At the r2SCAN + a Boltzmann size-effect model level, CaNi2P2 (space group I4/mmm) ((100) top surface, current in that plane and perpendicular to [010], single crystal with fully diffuse surfaces) (remark: not checked against measurements; its bulk resistivity comes from a calculation that missed its lab check) shows a thin-film resistivity at 295 K (5 nm thick) of 16.7 μΩ cm, a thin-film resistivity at 295 K (10 nm thick) of 13.3 μΩ cm and a thin-film resistivity at 295 K (20 nm thick) of 11.3 μΩ cm.
According to r2SCAN+rVV10, freestanding monolayer h-BN with adsorbed AlCl3 (intact molecule, surface coverage 0.74 nm^-2) has a deformation energy of the surface of 0.45 eV, a deformation energy of the adsorbate of 0.50 eV, an interaction energy of the deformed adsorbate and surface of -1.77 eV, a nonlocal dispersion term of the adsorption energy of -0.31 eV, a zero-point energy change on adsorption of 0.03 eV and a highest harmonic wavenumber of the adsorbate of 554 cm-1.
According to ωB97M-V//PBE0-D3(BJ), the gas-phase reaction Si(nPr)(OMe)3 + HF → SiF(OMe)3 + C3H8 (remark: not checked against measurements; the barrier from the reactants' complex may be much higher) has an activation enthalpy at 298 K (one step, from separated reactants) of 128.6 kJ/mol, a Gibbs energy of activation at 298 K and 1 bar (one step, from separated reactants) of 177 kJ/mol, a Gibbs energy of activation at 500 K and 1 bar (one step, from separated reactants) of 209 kJ/mol and a Gibbs energy of activation at 700 K and 1 bar (one step, from separated reactants) of 240 kJ/mol.
At the LAK level, PtTe2 (space group P-3m1) (r2SCAN structure) (remark: without dispersion, so weakly bound layers or chains may lie too far apart) shows a mean Fermi velocity of 5.94 ×10⁵ m/s.
According to DFT (r2SCAN), the Mo atom adsorbed on the (321) surface of bcc Mo (unreconstructed) (remark: this method missed its lab check) has a migration barrier (along [-111]) of 0.67 eV, an activation energy of diffusion, formation plus migration (along [-111]) of 1.30 eV, a migration barrier (across [-111]) of 1.63 eV and an activation energy of diffusion, formation plus migration (across [-111]) of 2.26 eV.
According to r2SCAN+rVV10, a surface Si atom (bonded to 3 Co and 2 Si, and to N of the adsorbate; level with the adsorbate-free surface's top heavy atom) beside reacted trisilylamine (split into H7NSi3 (on Co and Si), H (on Co) and H (on Co and Si)) on CoSi2(111) (bare, Si-Co-Si termination) (at a coverage of 0.91/nm²) (remark: other products may be lower) has a shortest bond length Si-Co of 2.23 Å, a longest bond length Si-Co of 2.28 Å, a bond length Si-Si of 2.56 Å and a bond length Si-N (to the adsorbate) of 1.89 Å.
According to r2SCAN ΔSCF on r2SCAN+rVV10 geometries, an F atom (in C2F3O2; bonded to C; one of 3 alike) of reacted CF3COOH (split into C2F3O2 (on Al) and H (on O)) on a-Al2O3 with OH coverage of 7.2 nm⁻² (at a coverage of 0.90/nm²) (remark: its lab check passed, but had no case like this; one small patch, and a learned potential made the glass; the surface is metastable, as it has a lower form; other products may be lower) has a core-level F 1s binding energy (from the vacuum level of the adsorbate-free surface, calibrated to one measured line) of 693.52 eV.
At the RPBE level, a supported Al_4 cluster on bare TiN(111), Ti-terminated (most stable configuration found, no reaction with the surface) (remark: the same calculation in r2SCAN+rVV10 missed its lab check; a larger cell may hold a lower, longer shape; the slab's magnetism may be an artefact) shows an energy per atom relative to the bulk metal of -0.47 eV, a binding energy per atom against free atoms (positive if bound) of 3.63 eV and an energy to split into adsorbed clusters of 2 and 2 atoms of 0.92 eV.